Compound & Space group & Theory & Remark & Seebeck coefficient at zero doping and T = 300 K [uV/K] & Seebeck coefficient at zero doping and T = 600 K [uV/K] & Seebeck coefficient at zero doping and T = 900 K [uV/K] \\
\hline
RhSi₃Tb & I4mm & r²SCAN + spin-orbit coupling & The undoped crystal's own electrons and holes change the coefficient by 10 μV/K or more up to 10²¹ per cm³ at 300 K, up to 10²¹ at 600 K and up to 10²¹ at 900 K, and the second set's often at heavier doping and lower temperature too. Those values hang on the overlap, and on giving electrons and holes the same relaxation time. In the DFT code and without spin-orbit coupling, HSE06 gives these bands no gap & 3 & 5 & 5 \\